{"compound": "CaF2", "space_group": "P42/mnm, No. 136", "experiment": "CaF2 (fluorite, Fm-3m): formation enthalpy -1228 kJ/mol (298.15 K)", "method": "vdW-DF", "E_f [eV per atom]": -4.35}
{"compound": "GaAl3O6", "space_group": "R3, No. 146", "method": "SevenNet-l3i5 (machine-learned potential)", "E_f [eV per atom]": -2.71}
{"compound": "CsSn4As3", "space_group": "P4/mmm", "method": "LDA", "E_f [eV per atom]": -0.06}
{"compound": "AgBS2", "space_group": "I-42d, No. 122", "method": "PET-OMAD-S (machine-learned potential)", "E_f [eV per atom]": -0.30}
{"compound": "Sr2ZrTiO6", "space_group": "Fm-3m, No. 225", "method": "LDA", "remark": "doubtful: it includes the strain energy of another functional's geometry", "E_f [eV per atom]": -3.57}
{"compound": "WNb2CN2", "space_group": "Immm, No. 71", "method": "LDA", "E_f [eV per atom]": -0.96}
{"compound": "Sr2SI2", "space_group": "Ibam, No. 72", "method": "LDA", "remark": "doubtful: it relaxed to a cell whose proportions differ from the given one's by over 8%", "E_f [eV per atom]": -2.27}
{"compound": "α-Ga2O3", "space_group": "R-3c", "experiment": "Ga2O3 (C2/m): formation enthalpy -1100 kJ/mol (298 K)", "method": "r²SCAN", "remark": "doubtful: it includes the strain energy of another functional's geometry", "E_f [eV per atom]": -2.06}
{"compound": "Mn5Si3-type Ta5Si3", "experiment": "Ta5Si3 (tetragonal, I4/mcm): formation enthalpy -334.7 kJ/mol (298 K)", "method": "PET-OMat-S (machine-learned potential)", "E_f [eV per atom]": -0.52}
{"compound": "HgZnSSe", "space_group": "Pmm2, No. 25", "method": "r²SCAN", "E_f [eV per atom]": -0.56}
{"compound": "SrCdAsBr", "space_group": "Pmm2", "method": "PET-MAD-S 1.6 (machine-learned potential)", "E_f [eV per atom]": -1.13}
{"compound": "Au2ClBr", "space_group": "P3m1", "method": "PET-OMat-S (machine-learned potential)", "E_f [eV per atom]": 0.00}
{"compound": "VAsCl", "space_group": "Amm2, No. 38", "method": "PBE+D3(BJ)", "E_f [eV per atom]": -0.49}
{"compound": "Nb2Se3Te", "space_group": "P-3m1, No. 164", "system": "P-3m1-ordered, unlike-pair fraction 20%", "method": "SevenNet-0 (machine-learned potential)", "remark": "doubtful: it includes the strain energy of another functional's geometry", "E_f [eV per atom]": -0.74}
{"compound": "Li2CaSi2O6", "space_group": "R-3, No. 148", "method": "LDA", "remark": "doubtful: it includes the strain energy of another functional's geometry", "E_f [eV per atom]": -2.72}
{"compound": "AgCuSn2", "space_group": "P-3m1, No. 164", "method": "MS2", "remark": "doubtful: it includes the strain energy of another functional's geometry", "E_f [eV per atom]": -0.05}